| Crystal | Space group | System | Functional | Remark | γ_surf [J/m^2] |
|---|---|---|---|---|---|
| LaAg2Sn(10-10) slab | P63/mmc, hexagonal | 12.4 Å thick layer | r2SCAN+SOC | doubtful: it includes the strain energy of another functional's geometry | 1.02 |
| RbCdInCl6(11-20) slab | P312, trigonal | 10.0 Å thick layer | HISS | doubtful: it includes the strain energy of another functional's geometry | 0.17 |
| Ta2MoN3(110) slab | Pmc21, orthorhombic | 8.2 Å thick layer | HISS | doubtful: it includes the strain energy of another functional's geometry | 2.40 |
| ScHfNi(001) slab | Pnma, orthorhombic | 11.4 Å thick layer | mBEEF | doubtful: it includes the strain energy of another functional's geometry | 1.77 |
| TaRu5Si4(101) slab | P4/mmm, tetragonal | 8.6 Å thick layer | DFT (r2SCAN) | - | 2.78 |
| HfCoSi3(100) slab | Cmmm, orthorhombic | 3.8 Å thick layer | DFT (r2SCAN) | - | 1.87 |
| CdHgS2 | R3m | (11-20) surface, 4.1 Å film | SCAN | doubtful: it includes the strain energy of another functional's geometry | 0.29 |
| Ni2AgSn | Ama2 | (100) surface, 8.8 Å film | DFT (r2SCAN) | - | 0.99 |
| LaPtAlSi2(100) slab | I4mm, tetragonal | 13.0 Å thick layer | r2SCAN+SOC | - | 1.06 |
| Cd3Hg2STe4(010) slab | P1, triclinic | 6.7 Å thick layer | SevenNet-l3i5+D3(BJ) (machine-learned potential) | - | 0.34 |
| scandium antimonide (ScSb) | P63/mmc, hexagonal | (11-20) slab, 8.2 Å thick layer | SevenNet-l3i5 (machine-learned potential) | - | 1.01 |
| Pd6AuIn5(001) slab | Immm, orthorhombic | 20.5 Å thick layer | vdW-DF2 | doubtful: it includes the strain energy of another functional's geometry | 0.32 |